Computed values

Within optB86b-vdW, a C atom occupying a N lattice site (next to 4 Sc and 2 Y) in YSc2N3 (Pmmn) (doped with 8.33% carbon) (remark: doubtful) is found to have a net spin magnetisation per cell of 0.269 μB and a maximum local spin moment of 0.061 μB.

Within r²SCAN, a (10-10)-oriented Nb2CuAl3 surface (P6_3/mmc) (4.4 Å thick layer) is found to have a mean nearest-neighbour distance of 2.557 angstrom, a vertical distance between the film's topmost and bottommost nuclei of 3.144 angstrom and a shortest interatomic distance d_min of 2.508 angstrom.

Within r2SCAN+D3(BJ)-ATM, BaLa2Pt (R-3m) is found to have a N(E) within ~0.4 eV of EF of 1.447 states/eV per atom.

Within BEEF-vdW, a neutral O vacancy (site 3 of 8) in NbTi3O8 (Cm) (36-atom cell) is found to have a N(E) within ~0.4 eV of EF of 0.530 states/eV per atom.

a (100)-oriented Mn4RhCo3 surface (I4/mmm) (4.0 Å thick layer) was studied in r2SCAN+rVV10, where its N(E) within ~0.2 eV of EF equals 0.569 states/eV per atom, its spin polarization near EF equals -33.66 % and its maximum local spin moment equals 4.177 μB.

orthorhombic MnCoSi (Pnma) was studied in GAM (remark: doubtful: the average over energy may be far from the value at the Fermi level itself, and can even change the other way), where its N(E) within ~0.4 eV of EF equals 0.466 states/eV per atom.

A sheet of MgB2F8 (C2/m) (1 layer) was studied in HSE06+D3, where its theoretical Eg (direct) equals 10.62 eV.

A two-dimensional (2D) nanosheet of In2SSeTe (Cm) (1L nanosheet) was studied in HSE06+D3(BJ) (remark: doubtful), where its theoretical energy gap equals 0.36 eV.

Within HSE, Cl substituting for P in FeCoPd2P2 (P-4m2) (1 in 8) is found to have a N(E) within ~0.4 eV of EF of 0.271 states/eV per atom.

A S atom occupying a Se lattice site in Al2GeSe (I-42d) (1 in every 10 substituted) was studied in HSE, where its theoretical largest energy gap near the Fermi level equals 1.810 eV and its theoretical energy separation between the highest filled and lowest empty states equals 1.810 eV.

Within HSE, NaTaN2 (I-42d) is found to have a heat of formation of -0.94 eV atom⁻¹.

Within r²SCAN, TiV2Mo (Fm-3m) is found to have a N(E) within ~0.2 eV of EF of 1.725 states/eV per atom and an average Fermi velocity of 3.644 10⁵ m/s.

Within LDA, a Pb atom occupying an As lattice site (site 2 of 3) in Sr2PtCu3As4 (P-4m2) (doped with 25% lead) is found to have a N(E) within ~0.4 eV of EF of 0.351 states/eV per atom.

A Mg atom occupying a Tl lattice site in thallium(I) chloride (Fm-3m) (1 in every 16 substituted) was studied in PET-OMat-S (machine-learned potential), where its substitution energy E_sub equals -0.79 eV.

Ge4S2SeTe (R3m) was studied in HSEsol, where its effective mass of electrons equals 0.26 mₑ.

Sc4AuGa3 (P4/mmm) was studied in r²SCAN, where its cell parameter a equals 3.364 angstrom and its lattice parameter c equals 13.35 angstrom.